r²SCAN ΔSCF on r²SCAN+rVV10 geometries run on Si(100)-(2×1), with one OH and one H on each dimer, and every OH on the same side of the row, Hf atom (in C6H16HfN2; bonded to 2 N, and to 2 O of the surface) of the adsorbed product of the step O-H* + O-Hf(NEtMe)3* → (O)2Hf(NEtMe)2* + HNEtMe (earlier: Hf(NEtMe)4 binds at O-H and loses NEtMe as HNEtMe), coverage 0.85 per nm² (remark: not checked against measurements; the product may have lower forms; less sure for a transition metal in a compound) finished: initial-state part of the Hf 4f7/2 shift (relative to Hf bonded to 4 N in gaseous Hf(NEtMe)4) = 1.08 eV
r²SCAN ΔSCF on r²SCAN+rVV10 geometries run on clean (100)-oriented MgO surface, Hf atom (bonded to 4 Cl, and to O of the surface) of intact adsorbed HfCl4, adsorbed at an areal density of 0.71/nm² (remark: not checked against measurements; a bond of the surface opens; less sure for a transition metal in a compound) finished: initial-state part of the Hf 4f7/2 shift (relative to Hf bonded to 4 Cl in gaseous HfCl4) = -1.46 eV